Simulation summary

We ran rev-vdW-DF2 on ZrCl2 adsorbed on Si-terminated ZrSi2(021) (axes c < a < b) and found that its d(Zr_ads–Si_surf), shortest is 2.62 Å, its minimum Zr(ads)-Zr(surf) bond distance is 3.41 Å, its d(Cl_ads–Zr_surf), shortest is 2.80 Å and its longest zirconium-chlorine bond length in the adsorbate is 2.46 Å.